Computed values

In_3/c-TaN(100) (clean surface, distorted cubic substrate), most stable cluster geometry obtained, surface reaction not included / RPBE (remark: the same calculation in r2SCAN+rVV10 missed its lab check; a soft, vacancy-free slab, unlike the real crystal) / binding energy per atom against isolated adatoms (positive if bound): 0.22 eV / energy to detach one atom as an isolated adatom: 0.26 eV / binding energy per atom against free atoms (positive if bound): 1.86 eV